1. ZrO2 with an amorphous structure, reaction Zr-O + HCl → Zr-Cl + H-O of one molecule with one Zr-O bond, for cleavage of one 2 Å bond selected for a low transition-state energy, where the attacked Zr has 6 O neighbors and the departing O has 2 Zr neighbors, with an Zr–O–Zr angle of 146°: rev-vdW-DF2 on r2SCAN+rVV10 geometries (remark: the same calculation in r2SCAN+rVV10 missed its lab check on reaction energies; a learned potential made the glass; other bonds change too; the search is unsure in glasses with a metal; the molecule falls apart with next to no barrier; the attacked bond doesn't fully break) reaction energy ΔE referenced to the isolated molecule and the bare glass, negative if favorable -0.29 eV
2. SiH4* → SiH3* + H* on Ir(111) precovered with 7.8 Si/nm², slab cell with a surface area of 1.03 nm²: optB88-vdW//rev-vdW-DF2 (remark: not checked against measurements) ΔE_rxn (species adsorbed separately) -0.93 eV
3. breakup of surface-bound SiHF2 into surface-bound SiF2 and H fragments on (021)-oriented, Si-terminated C49 TiSi2 (crystal axes chosen so that a < c < b): r2SCAN+rVV10//rev-vdW-DF2 (remark: not checked against measurements) ΔE_rxn (species adsorbed separately) -0.36 eV
4. step in which adsorbed MoCl4 and adsorbed H react to give adsorbed MoCl3 and adsorbed HCl on Mo(110): optB88-vdW//rev-vdW-DF2 (remark: this method puts whole depositions too far uphill) ΔE_rxn (species adsorbed separately) 2.70 eV
5. CH3C(C)N* → CH3CC* + N* on Al/Ni-terminated NiAl(110): optB88-vdW//rev-vdW-DF2 (remark: not checked against measurements) ΔE_rxn (species adsorbed separately) 0.00 eV
6. amorphous SiO2 with 4.1 OH per nm², reaction O-H* + HfCp(NMe2)3 → O-Hf(C5H5)(NMe2)2* + HNMe2 (HfCp(NMe2)3 = (cyclopentadienyl)tris(dimethylamido)hafnium) at a full inhibitor layer of (dimethylamino)trimethylsilane (bound by SiMe3(NMe2) + H* → SiC3H9* + C2H7N; 2.8 per nm²), 1.45 nm² cell: HSE06-D3(BJ)//r2SCAN+rVV10 (remark: not checked against measurements; one patch of a glass that a learned potential made; the slab has a lower form) overall energy change of reaction from isolated reactants to isolated products 0.55 eV
7. step in which adsorbed CH2CCH2 and adsorbed O react to give adsorbed CH2CCH and adsorbed OH on Ru(10-11): optB88-vdW//rev-vdW-DF2 (remark: not checked against measurements) ΔE_rxn (species adsorbed separately) 0.08 eV
8. the reaction cyclo[CH(CH2CH3)CH2CH2CH2CH2]* → cyclo[C(CH2CH3)CH2CH2CH2CH2]* + H* on Si-terminated NiSi2(111): r2SCAN+rVV10//rev-vdW-DF2 (remark: not checked against measurements) ΔE_rxn (species adsorbed separately) -0.45 eV
9. the reaction Al(CH3)2Cl* + CoCl2* → Al(CH3)2Cl2* + CoCl* on Al/Co-terminated CoAl(110): optB88-vdW//rev-vdW-DF2 (remark: this method puts whole depositions too far uphill; a bond is so stretched that an adsorbate may be little more than its pieces; a pose with a barely broken bond is lower; the program warned about an electronic state) ΔE_rxn (species adsorbed separately) -0.63 eV
10. the reaction Ti(CH3)Cl3* + AlCl2* → Ti(CH3)Cl2* + AlCl3* on Al-terminated γ-TiAl(110): rev-vdW-DF2 (remark: this method puts whole depositions too far uphill) ΔE_rxn (species adsorbed separately) 0.32 eV
11. reaction Mo(Cp)* → Mo(cyclo[CCHCHCHCH])* + H* on Mo/N-terminated β-Mo2N(001): optB88-vdW//rev-vdW-DF2 (remark: this method puts whole depositions too far uphill) ΔE_rxn (species adsorbed separately) 0.16 eV
12. elementary step CH2OH* + * → CHOH* + H* on Cu(111): RPBE//rev-vdW-DF2 (remark: not checked against measurements) ΔE_rxn (species adsorbed separately) 0.39 eV
13. cyclo[CCH(O)CHCHCH]_ad → CCHCHCHCHO_ad on the (211) surface of Rh: r2SCAN+rVV10//rev-vdW-DF2 (remark: not checked against measurements; the slab's lower magnetic state isn't used) ΔE_rxn (species adsorbed separately) -1.01 eV
14. clean W(110), reaction Hf(MeCp)2Me(OMe) → C14H19HfO* + H* (by C-H scission; Hf(MeCp)2Me(OMe) = methoxo(methyl)bis(methylcyclopentadienyl)hafnium) at a full inhibitor layer of 3-hexyne (bound by hexyne → C6H9* + ½ H2; 3.4 per nm²), in-plane cell area 1.48 nm²: optB88-vdW//r2SCAN+rVV10 (remark: not checked against measurements; a product has no bond to the surface, and might desorb) ΔE_r for forming the adsorbed products from the non-interacting reactants 0.28 eV
15. organosilicate glass (SiCOH) with CH3/Si = 2/3 (Si27C18O45H54 model), reaction Si-O + NH3 → Si-NH2 + H-O of one molecule with one Si-O bond, one typical bond, r = 1.63 Å, θ(Si–O–Si) = 148°, nearest neighbors of attacked Si: 3 O and 1 C, of leaving O: 2 Si: rev-vdW-DF2 on r2SCAN+rVV10 geometries (remark: the same calculation in r2SCAN+rVV10 missed its lab check on reaction energies; the glass is a bond-switching model) reaction energy ΔE referenced to the isolated molecule and the bare glass, negative if favorable 0.66 eV
16. Si(100)-(2×1), with one Cl on each dimer atom, etch step (*Ge)SiCl3 + *Ge-Cl → *Ge-*Ge + SiCl4(g) (SiCl4 leaving, with a neighbour's Cl; once the site has reacted with 2 Cl2; Ge in place of three of the site's Si neighbours), 1.18 nm² cell: rev-vdW-DF2//r2SCAN+rVV10 (remark: not checked against measurements; includes the strain of a crowded layer; other bonds change too) reaction energy excluding product desorption -1.17 eV
17. the reaction TaF2* + H* → TaF* + HF* on Si-terminated TaSi2(10-12): r2SCAN+rVV10//rev-vdW-DF2 (remark: this method puts whole depositions too far uphill) ΔE_rxn (species adsorbed separately) 1.38 eV
18. surface reaction SiCl3I* → SiCl2I* + Cl* on the Si-terminated PtSi(011) surface (axes b < a < c): RPBE//rev-vdW-DF2 (remark: not checked against measurements) ΔE_rxn (species adsorbed separately) -1.45 eV
19. the reaction cyclo[CCHCHCHCHCH]* → cyclo[CCCHCHCHCH]* + H* on Si-terminated tetragonal WSi2(112): rev-vdW-DF2 (remark: not checked against measurements) ΔE_rxn (species adsorbed separately) 0.18 eV
20. Nb(CH3)Cl2(a) → Nb(CH3)Cl(a) + Cl(a) on the Si-terminated (10-12) face of NbSi2: r2SCAN+rVV10//rev-vdW-DF2 (remark: this method puts whole depositions too far uphill; the surface itself rearranges) ΔE_rxn (species adsorbed separately) 0.04 eV
21. scission of surface-bound CH3CH(C)NCHCNC into surface-bound CH3CH(C)NCHC and CN on Ni(111): r2SCAN+rVV10//rev-vdW-DF2 (remark: not checked against measurements) ΔE_rxn (species adsorbed separately) -0.40 eV
22. the reaction SiF3CH3* → SiF2CH3* + F* on Si-terminated hexagonal MoSi2(10-11): RPBE//rev-vdW-DF2 (remark: not checked against measurements) ΔE_rxn (species adsorbed separately) 0.25 eV
23. bare TiN(100) slab, reaction Mo(NtBu)2(NMe2)2 → Mo(NtBu)2(NMe2)* + NMe2* (Mo(NtBu)2(NMe2)2 = bis(tert-butylimido)bis(dimethylamido)molybdenum) at a full inhibitor layer of bis(dimethylamino)dimethylsilane (bound by SiMe2(NMe2)2 → SiC4H12N* + C2H6N*; 1.1 per nm²), less one molecule per cell,, in-plane cell area 1.78 nm²: optB88-vdW//r2SCAN+rVV10 (remark: not checked against measurements) ΔE_r for forming the adsorbed products from the non-interacting reactants -3.23 eV
24. amorphous HfO2 with 6.7 OH per nm², reaction O-[C6H11]* + MoCl5 → O-MoCl4* + [C6H11]Cl at a full inhibitor layer of 3-hexyne (bound by hexyne + H* → C6H11*; 2.5 per nm²), 1.19 nm² cell: r2SCAN+rVV10 (remark: not checked against measurements; one patch of a glass that a learned potential made) ΔE_r for forming the adsorbed products from the non-interacting reactants -1.28 eV